| Crystal | System | Functional | Remark | Total electron-impact ionization cross section at 10 eV [Å²] | Total electron-impact ionization cross section at 12 eV [Å²] | Total electron-impact ionization cross section at 15 eV [Å²] | Total electron-impact ionization cross section at 20 eV [Å²] | Total electron-impact ionization cross section at 30 eV [Å²] | Total electron-impact ionization cross section at 50 eV [Å²] |
|---|---|---|---|---|---|---|---|---|---|
| gaseous SeMe2 | name: dimethylselenium | binary-encounter-Bethe (BEB) theory on Hartree-Fock orbitals with an ωB97M-V threshold | not checked against measurements | 0.512 | 1.15 | 2.34 | 4.67 | 7.83 | 10.1 |
| gaseous Si(GeH3)(OMe)3 | name: (germyl)trimethoxysilane | binary-encounter-Bethe (BEB) theory on Hartree-Fock orbitals with an ωB97M-V threshold | not checked against measurements | 0.0534 | 0.370 | 1.93 | 5.61 | 11.9 | 17.5 |
| gaseous WCl5(SMe2) | name: pentachloro(dimethyl sulfide)tungsten | binary-encounter-Bethe (BEB) theory on Hartree-Fock orbitals with an ωB97M-V threshold | not checked against measurements; its ionization threshold is unsure; Hartree-Fock's electronic state may differ from DFT's | 0.138 | 0.446 | 3.06 | 9.61 | 18.8 | 26.3 |
| gaseous ZrCl3(NMe2) | name: trichloro(dimethylamido)zirconium | binary-encounter-Bethe (BEB) theory on Hartree-Fock orbitals with an ωB97M-V threshold | not checked against measurements; Hartree-Fock's electronic state may differ from DFT's | 0.109 | 0.400 | 2.14 | 6.81 | 13.3 | 18.7 |
| gaseous WCl5(C2H4) | name: pentachloro(ethylene)tungsten | binary-encounter-Bethe (BEB) theory on Hartree-Fock orbitals with an ωB97M-V threshold | not checked against measurements; its ionization threshold is unsure; Hartree-Fock's electronic state may differ from DFT's | 0.0966 | 0.331 | 2.46 | 8.06 | 15.9 | 22.4 |
| gaseous FeF2(CO)2 | name: dicarbonyldifluoroiron | binary-encounter-Bethe (BEB) theory on Hartree-Fock orbitals with an ωB97M-V threshold | not checked against measurements; Hartree-Fock's electronic state may differ from DFT's | 0.00996 | 0.0547 | 0.159 | 1.19 | 4.08 | 7.33 |
| gaseous Ir(N2) | name: (dinitrogen)iridium | binary-encounter-Bethe (BEB) theory on Hartree-Fock orbitals with an ωB97M-V threshold | not checked against measurements; Hartree-Fock's electronic state may differ from DFT's | 0.300 | 1.07 | 2.38 | 4.14 | 6.65 | 8.61 |
| gaseous Ga(OEt)3 | name: triethoxogallium | binary-encounter-Bethe (BEB) theory on Hartree-Fock orbitals with an ωB97M-V threshold | not checked against measurements | 0.00533 | 0.394 | 1.90 | 6.36 | 13.7 | 20.6 |
| gaseous RuH | name: ruthenium monohydride | binary-encounter-Bethe (BEB) theory on Hartree-Fock orbitals with an ωB97M-V threshold | not checked against measurements; its ionization threshold is unsure; Hartree-Fock's electronic state may differ from DFT's | 0.321 | 0.927 | 2.13 | 3.70 | 5.42 | 6.50 |
| gaseous VH2 | name: vanadium dihydride | binary-encounter-Bethe (BEB) theory on Hartree-Fock orbitals with an ωB97M-V threshold | not checked against measurements; its ionization threshold is unsure; Hartree-Fock's electronic state may differ from DFT's | 0.487 | 1.19 | 2.32 | 3.70 | 5.07 | 5.72 |
| gaseous SiCl(OMe)2 | name: chlorodimethoxosilicon | binary-encounter-Bethe (BEB) theory on Hartree-Fock orbitals with an ωB97M-V threshold | not checked against measurements | 0.237 | 0.465 | 1.48 | 4.17 | 8.66 | 12.7 |
| gaseous SnCl2(py) | name: dichloro(pyridine)tin | binary-encounter-Bethe (BEB) theory on Hartree-Fock orbitals with an ωB97M-V threshold | not checked against measurements | 0.325 | 1.25 | 4.17 | 8.93 | 15.6 | 20.9 |
| gaseous Zn(OiPr)2 | name: diisopropoxozinc | binary-encounter-Bethe (BEB) theory on Hartree-Fock orbitals with an ωB97M-V threshold | not checked against measurements | 0.102 | 0.584 | 1.96 | 6.15 | 12.9 | 19.1 |
| gaseous InCl(OtBu) | name: (tert-butoxo)chloroindium | binary-encounter-Bethe (BEB) theory on Hartree-Fock orbitals with an ωB97M-V threshold | not checked against measurements | 0.181 | 0.471 | 2.12 | 6.12 | 11.9 | 17.2 |
| gaseous SnEtCl2 | name: dichloro(ethyl)tin | binary-encounter-Bethe (BEB) theory on Hartree-Fock orbitals with an ωB97M-V threshold | not checked against measurements | 0.183 | 0.517 | 2.28 | 6.02 | 11.0 | 14.8 |
| gaseous Sn(NHMe)4 | name: tetrakis(methylamido)tin | binary-encounter-Bethe (BEB) theory on Hartree-Fock orbitals with an ωB97M-V threshold | not checked against measurements | 0.619 | 1.66 | 3.77 | 8.89 | 16.6 | 23.2 |
| gaseous cod | name: 1,5-cyclooctadiene | binary-encounter-Bethe (BEB) theory on Hartree-Fock orbitals with an ωB97M-V threshold | not checked against measurements | 0.294 | 0.996 | 2.68 | 6.60 | 12.7 | 17.9 |
| gaseous MoCl5 | name: molybdenum pentachloride | binary-encounter-Bethe (BEB) theory on Hartree-Fock orbitals with an ωB97M-V threshold | not checked against measurements; its ionization threshold is unsure; Hartree-Fock's electronic state may differ from DFT's | 0.0355 | 0.205 | 1.69 | 6.14 | 12.3 | 17.3 |
| gaseous GeCl(NH2) | name: amidochlorogermanium | binary-encounter-Bethe (BEB) theory on Hartree-Fock orbitals with an ωB97M-V threshold | not checked against measurements | 0.00662 | 0.421 | 1.74 | 3.90 | 6.74 | 8.85 |
| gaseous Ir(OH)2 | name: dihydroxoiridium | binary-encounter-Bethe (BEB) theory on Hartree-Fock orbitals with an ωB97M-V threshold | not checked against measurements; Hartree-Fock's electronic state may differ from DFT's; a ground state's spin is unsure; spin-contaminated | 0.0703 | 0.335 | 1.19 | 2.97 | 5.69 | 8.06 |
| gaseous GaOI | name: iodooxogallium | binary-encounter-Bethe (BEB) theory on Hartree-Fock orbitals with an ωB97M-V threshold | not checked against measurements | 0.0520 | 0.511 | 1.93 | 4.13 | 6.73 | 8.76 |
| gaseous FeH2(CO)2 | name: dicarbonyldihydridoiron | binary-encounter-Bethe (BEB) theory on Hartree-Fock orbitals with an ωB97M-V threshold | not checked against measurements; Hartree-Fock's electronic state may differ from DFT's | 0.121 | 0.476 | 1.28 | 2.68 | 5.45 | 8.00 |
| gaseous WO2I | name: iododioxotungsten | binary-encounter-Bethe (BEB) theory on Hartree-Fock orbitals with an ωB97M-V threshold | not checked against measurements; Hartree-Fock's electronic state may differ from DFT's | 0.0264 | 0.327 | 1.61 | 4.15 | 7.56 | 10.2 |
| gaseous GaCl2(NMe2) | name: dichloro(dimethylamido)gallium | binary-encounter-Bethe (BEB) theory on Hartree-Fock orbitals with an ωB97M-V threshold | not checked against measurements | 0.180 | 0.487 | 1.86 | 5.43 | 10.6 | 15.0 |
| gaseous RuOCl | name: chlorooxoruthenium | binary-encounter-Bethe (BEB) theory on Hartree-Fock orbitals with an ωB97M-V threshold | not checked against measurements; its ionization threshold is unsure; Hartree-Fock's electronic state may differ from DFT's; a ground state's spin is unsure | 0.0181 | 0.221 | 1.17 | 3.11 | 5.84 | 8.18 |
| gaseous VH4 | name: vanadium tetrahydride | binary-encounter-Bethe (BEB) theory on Hartree-Fock orbitals with an ωB97M-V threshold | not checked against measurements; Hartree-Fock's electronic state may differ from DFT's | 0.0372 | 0.181 | 0.920 | 2.40 | 4.16 | 5.30 |
| gaseous InMe(NH2)2 | name: diamido(methyl)indium | binary-encounter-Bethe (BEB) theory on Hartree-Fock orbitals with an ωB97M-V threshold | not checked against measurements | 0.185 | 0.795 | 1.99 | 4.57 | 8.14 | 11.4 |
| gaseous PdS | name: palladium monosulfide | binary-encounter-Bethe (BEB) theory on Hartree-Fock orbitals with an ωB97M-V threshold | not checked against measurements; Hartree-Fock's electronic state may differ from DFT's | 0.321 | 1.11 | 2.46 | 4.54 | 7.09 | 8.93 |
| gaseous LaI2(OH) | name: hydroxodiiodolanthanum | binary-encounter-Bethe (BEB) theory on Hartree-Fock orbitals with an ωB97M-V threshold | not checked against measurements; Hartree-Fock's electronic state may differ from DFT's | 0.199 | 2.41 | 5.81 | 10.0 | 14.6 | 17.3 |
| gaseous Co(NO) | name: nitrosylcobalt | binary-encounter-Bethe (BEB) theory on Hartree-Fock orbitals with an ωB97M-V threshold | not checked against measurements; its ionization threshold is unsure; Hartree-Fock's electronic state may differ from DFT's; a ground state's spin is unsure; spin-contaminated; lacks the spin-orbit correction | 0.333 | 0.755 | 1.41 | 2.44 | 4.08 | 5.55 |
| gaseous SeHEt | name: ethylhydridoselenium | binary-encounter-Bethe (BEB) theory on Hartree-Fock orbitals with an ωB97M-V threshold | not checked against measurements | 0.313 | 0.872 | 2.03 | 4.39 | 7.55 | 9.90 |
| gaseous Ru(chd)(CO)3 | name: tricarbonyl(1,3-cyclohexadiene)ruthenium | binary-encounter-Bethe (BEB) theory on Hartree-Fock orbitals with an ωB97M-V threshold | not checked against measurements; Hartree-Fock's electronic state may differ from DFT's | 0.418 | 1.32 | 3.34 | 7.80 | 15.9 | 23.3 |